DFT results

Within HSE06@PBE, HfZrSi2O8 (#119) is found to have a calculated smallest direct gap of 7.415 eV.
intermetallic PdPt2Ni9 (#65) was studied in GGA-PBE, where its theoretical density equals 11.65 g cm⁻³, its mean nearest-neighbour distance equals 2.576 Å, its unit cell dimension a equals 5.161 Å, its b-axis lattice constant equals 15.49 Å, its c-axis length equals 3.655 Å and its average Pd-site bond length (12 nearest neighbors) equals 2.584 Å.
Within PBE0@PBE, Mg2GeHfO6 (#146) is found to have a calculated smallest direct gap of 6.631 eV.
Within GGA-PBEsol, In3GaN3As (#156) (+2% (11-20) biaxial strain) is found to have a lowest Γ-point phonon frequency excluding acoustic modes (imaginary reported as negative) of 29.35 1/cm.
Within GGA-PBE, HfZr3CN3 (Amm2) (remark: doubtful: it includes the strain energy of another functional's geometry) is found to have an E_form of -1.61 eV/atom.
SbF3 (Fm-3m) was studied in HSE06@PBE, where its calculated smallest direct gap equals 5.209 eV.
Ga4Al2P3Sb3 (#25) was studied in PBE+D3(BJ) (remark: doubtful: it includes the strain energy of another functional's geometry), where its ΔE relative to the P-4m2 ordered structure (44% unlike pairs) equals -0.168 meV per atom.
Within GGA-PBEsol, B2NP (#156) (+0.5% [1-100] uniaxial strain) is found to have a strain energy of 0.280 meV per atom and a longitudinal stress in uniaxial tension (+) or compression (−) of 2.146 GPa.
Within DFT-LDA, SiGe (#8) (+1.2% [010] uniaxial strain) is found to have an electron effective mass of 0.26 m0.
Ta3W2C5 (tantalum tungsten carbide) (#166) (pressurized to 4 GPa) was studied in GGA-PBEsol, where its atomic volume equals 10.6 Å³ per atom.
Within GGA-PBE, YSc2In2N5 (yttrium scandium indium nitride) (#71) (+0.8% (001) biaxial strain) is found to have a lowest Γ-point phonon frequency excluding acoustic modes (imaginary reported as negative) of 91.01 1/cm.
LuSc2N3 (Immm) was studied in r2SCAN meta-GGA (remark: without LO-TO splitting), where its highest-frequency Γ mode without LO–TO splitting equals 567 1/cm.